{"compound": "unsupported (100) nanosheet of 9 cation layers taken from cubic rock-salt GaN (Fm-3m)", "system": "clean surface", "method": "r2SCAN on r2SCAN+rVV10 geometries", "remark": "not checked against measurements", "surface energy (mean of both faces) [J/m²]": 1.09, "energy relative to the bulk wurtzite (P63mc) phase [meV per cation]": 1064.1, "energy of the crystal that it was cut from relative to the bulk wurtzite (P63mc) phase [meV per cation]": 929.5, "magnitude of the difference between its faces' vacuum levels [eV]": 0.00}
{"compound": "the reaction CH3CO* → CH3* + CO* on Rh(211)", "method": "rev-vdW-DF2", "C-C distance in the transition state (breaking bond) [Å]": 1.83, "magnitude of the transition state's imaginary frequency (rigid slab) [cm-1]": 420, "net Bader charge on the adsorbate in the transition state [e]": -0.24, "zero-point correction to the forward barrier [eV]": -0.08}
{"compound": "Mo", "space_group": "Im-3m", "system": "free-standing 0.63 nm thick (100) film, 4 atomic layers, with 10.1 F atoms/nm² adsorbed in an ordered layer on the top face, 300 K, current along [011]", "method": "RPBE on rescaled r2SCAN geometries", "remark": "not checked against measurements", "ballistic conductance per width [G₀/nm]": 6.22, "ballistic conductance per cross-sectional area [×10¹⁵ S/m²]": 0.760, "ratio to the bulk's ballistic conductance per area": 0.650, "ratio to the bulk's conductivity (at the same constant relaxation time)": 0.385}
{"compound": "decomposition of adsorbed MoO2(NH3) to adsorbed MoO2 and NH3 over the Mo/N-terminated (001) surface of β-Mo2N", "method": "RPBE//rev-vdW-DF2", "activation barrier from the adsorbed reactant [eV]": 0.67}